| Formula | Space group | Case | Method | Result |
|---|---|---|---|---|
| La2Pd4Sn3Ge | P-4m2 | - | r²SCAN | interband contribution to ε2 at 0.5 eV 76; interband contribution to ε2 at 0.75 eV 37; interband contribution to ε2 at 1 eV 25; interband contribution to ε2 at 1.25 eV 20; interband contribution to ε2 at 1.5 eV 16; interband contribution to ε2 at 2 eV 13 |
| AuIr2Mg6 | P-3m1, No. 164 | - | r²SCAN | elastic constant C11 170 GPa; elastic constant C12 70.3 GPa; elastic constant C13 39.3 GPa; elastic constant C33 165 GPa; elastic constant C44 17.4 GPa; elastic constant C14 -20.4 GPa |
| C8H12MnN2O4S | Pmc21, No. 26 | - | r2SCAN+rVV10 | calculated band gap 3.0 eV |
| Ac2CN2S2 | C2/m, No. 12 | - | r²SCAN | actinium 6d occupation number per atom 1.5; normalized first moment of the occupied Ac 6d projected density of states about the VBM -2.73 eV; actinium 5f occupation number per atom 0.4; normalized first moment of the occupied Ac 5f projected density of states about the VBM -2.17 eV; carbon 2p occupation number per atom 1.9; normalized first moment of the occupied C 2p projected density of states about the VBM -5.07 eV |
| ordered Hf0.5Zr0.5O2 | I41/a, No. 88 | - | r²SCAN | B/G ratio 2.92; longitudinal elastic wave velocity (vl) 5.85 km s⁻¹; transverse elastic wave velocity vt 2.84 km s⁻¹; average sound speed v_avg 3.19 km s⁻¹; Debye temperature θD 425 K; κph,min 1.3 W/mK |
| Na3CmV2O8 | P21/c, No. 14 | - | r²SCAN | average volume per atom 14 Å³/atom |
| FeRh6Al5 | Cmmm | - | r²SCAN | elastic shear modulus 112 GPa; modulus of elasticity 287 GPa; Poisson ratio (ν) 0.28; volumetric mass density 8.45 g cm⁻³; hydrostatic bulk modulus 215 GPa; AU 0.05 |
| RbH3Cl4 | R-3c, No. 167 | - | r²SCAN | ab-plane effective electron mass 0.43 m0; electron effective mass me* along the c direction 0.57 m0 |
| CuMn2Ti3(PO4)6 | P1 | - | r2SCAN+U | average volume per atom 12 Å³/atom |
| Zn4Ir2Sr3 | C2/m, No. 12 | - | r²SCAN | 4d-projected local density of states at the Fermi level per eV per strontium atom 0.43; 5d-projected local density of states at the Fermi level per eV per iridium atom 0.45; 3d-projected local density of states at the Fermi level per eV per zinc atom 0.010 |
| Sn2Ni2ZrSc | R3m, No. 160 | 119Sn Mössbauer spectroscopy | r²SCAN | average Mössbauer isomer shift (IS) referenced to CaSnO3 or SnO2 1.58 mm/s |
| Zn3Ag2Gd | P6/mmm, No. 191 | - | r²SCAN | zinc 3d occupation number per atom 10; occupied Zn 3d band centre relative to EF -7.48 eV |
| PtSrF5 | C2/c, No. 15 | - | r²SCAN | 450 nm reflectance 27 %; 550 nm reflectance 28 %; 633 nm reflectance 34 %; 650 nm reflectance 34 % |
| CrRb2H5 | P4/mmm, No. 123 | - | r²SCAN | electric field gradient Vzz at Rb -7.16 ×10²¹ V/m²; η of the EFG at Rb 0.69; Rb NQCC (absolute value) 23.1 MHz; highest Rb NQR frequency 12.4 MHz; electric field gradient Vzz at Cr 9.38 ×10²¹ V/m²; η of the EFG at Cr 0.00 |
| ZrInMnSe3 | Cmcm, No. 63 | - | r²SCAN | mean Bader atomic volume of manganese 13.3 Å³; mean Bader atomic volume of indium 27.3 Å³; mean Bader atomic volume of zirconium 14.3 Å³; mean Bader atomic volume of selenium 30.2 Å³ |
| Mg4ScCa3 | P4/mmm, No. 123 | - | r²SCAN | CIELAB lightness L* 79; color coordinate a* 2; CIELAB yellow-blue coordinate b* 1; metric chroma C*ab 2 |